At the DFT-LDA level, Sr2IrGe (R3m) shows an elastic constant C33 of 36.64 GPa, an elastic constant C44 of 2.43 GPa and a Poisson's ratio (Hill average) of 0.387.
At the r2SCAN meta-GGA level, trigonal V₂Ti₄C₃N₃ (#156) shows an elastic constant C33 of 670.7 GPa, an elastic constant C44 of 68.01 GPa, a Poisson's ratio (Hill average) of 0.290, a longitudinal speed of sound in a polycrystal of 9.096 km/s, a transverse speed of sound in a polycrystal of 4.949 km/s and an elastic Debye temperature of 769.4 K.
At the r2SCAN meta-GGA level, rhombohedral RbBiS₂ (#160) shows an elastic constant C33 of 75.11 GPa, an elastic constant C44 of 21.48 GPa, a Poisson's ratio (Hill average) of 0.269, a longitudinal speed of sound in a polycrystal of 3.710 km/s, a transverse speed of sound in a polycrystal of 2.084 km/s and an elastic Debye temperature of 224.8 K.
According to GGA-PBEsol, rhombohedral ordered In₀.₅Al₀.₅S (#166) has an elastic constant C33 of 121.6 GPa, an elastic constant C44 of 15.28 GPa, a Poisson's ratio (Hill average) of 0.320, a longitudinal speed of sound in a polycrystal of 4.770 km/s, a transverse speed of sound in a polycrystal of 2.454 km/s and an elastic Debye temperature of 302.3 K.
At the GGA-PBEsol level, Na2TiF6 (P-31m) shows an elastic constant C33 of 80.07 GPa, an elastic constant C44 of 33.63 GPa, a Poisson's ratio (Hill average) of 0.274, a longitudinal speed of sound in a polycrystal of 5.233 km/s, a transverse speed of sound in a polycrystal of 2.918 km/s and an elastic Debye temperature of 411.6 K.
At the HSE06 hybrid DFT level, tetragonal V₂MoSi₂ (#127) (with the lattice vectors of Ta₂MoSi₂) shows an elastic constant C33 of 170.4 GPa, an elastic constant C44 of 83.51 GPa, a Poisson's ratio (Hill average) of 0.211, a longitudinal speed of sound in a polycrystal of 6.558 km/s, a transverse speed of sound in a polycrystal of 3.971 km/s and an elastic Debye temperature of 528.5 K.
According to r2SCAN meta-GGA, tetragonal WTa₅Ag₂ (#115) has an elastic constant C33 of 389.9 GPa, an elastic constant C44 of 21.88 GPa, a Poisson's ratio (Hill average) of 0.384, a longitudinal speed of sound in a polycrystal of 4.185 km/s, a transverse speed of sound in a polycrystal of 1.815 km/s and an elastic Debye temperature of 235.5 K.
At the GGA-PBEsol level, tetragonal CaCuZnGe₂ (#119) shows an elastic constant C33 of 162.5 GPa, an elastic constant C44 of 45.20 GPa, a Poisson's ratio (Hill average) of 0.254, a longitudinal speed of sound in a polycrystal of 4.869 km/s, a transverse speed of sound in a polycrystal of 2.795 km/s and an elastic Debye temperature of 355.2 K.
According to GGA-PBEsol, trigonal Li₃ScAs₂ (#164) has an elastic constant C33 of 116.2 GPa, an elastic constant C44 of 51.80 GPa, a Poisson's ratio (Hill average) of 0.177, a longitudinal speed of sound in a polycrystal of 5.753 km/s, a transverse speed of sound in a polycrystal of 3.604 km/s and an elastic Debye temperature of 473.6 K.
At the HSE06 hybrid DFT level, Sc3Ir2Ag3 (P-62m) shows an elastic constant C33 of 186.5 GPa, an elastic constant C44 of 46.39 GPa, a Poisson's ratio (Hill average) of 0.315, a longitudinal speed of sound in a polycrystal of 4.253 km/s, a transverse speed of sound in a polycrystal of 2.212 km/s and an elastic Debye temperature of 278.5 K.
At the N12 level, tetragonal LaIr₂Zn₂ (#139) shows an elastic constant C33 of 185.9 GPa, an elastic constant C44 of 18.83 GPa and a Poisson's ratio (Hill average) of 0.403.
At the HISS+SOC level, tetragonal Ba₂Lu₂O₅ (#123) shows an elastic constant C33 of 143.2 GPa, an elastic constant C44 of 42.99 GPa and a Poisson's ratio (Hill average) of 0.380.
At the GGA-PBEsol level, Ba2Ga3Al4Ge (P-4m2) shows an elastic constant C33 of 99.56 GPa, an elastic constant C44 of 53.90 GPa, a Poisson's ratio (Hill average) of 0.212, a longitudinal speed of sound in a polycrystal of 4.731 km/s, a transverse speed of sound in a polycrystal of 2.861 km/s and an elastic Debye temperature of 335.5 K.
At the GGA-PBEsol level, rhombohedral BaZnGe₂O₆ (#148) shows an elastic constant C33 of 191.9 GPa, an elastic constant C44 of 20.60 GPa, a Poisson's ratio (Hill average) of 0.310, a longitudinal speed of sound in a polycrystal of 5.704 km/s, a transverse speed of sound in a polycrystal of 2.992 km/s and an elastic Debye temperature of 412.6 K.
At the GGA-PBEsol level, rhombohedral Li₂CaMgF₆ (#146) shows an elastic constant C33 of 80.99 GPa, an elastic constant C44 of 35.82 GPa, a Poisson's ratio (Hill average) of 0.254, a longitudinal speed of sound in a polycrystal of 5.896 km/s, a transverse speed of sound in a polycrystal of 3.384 km/s and an elastic Debye temperature of 502.0 K.
According to HSE06 hybrid DFT, hexagonal Zr₃PtNiAgAl₃ (#174) has an elastic constant C33 of 180.4 GPa, an elastic constant C44 of 96.83 GPa, a Poisson's ratio (Hill average) of 0.308, a longitudinal speed of sound in a polycrystal of 5.427 km/s, a transverse speed of sound in a polycrystal of 2.857 km/s and an elastic Debye temperature of 367.1 K.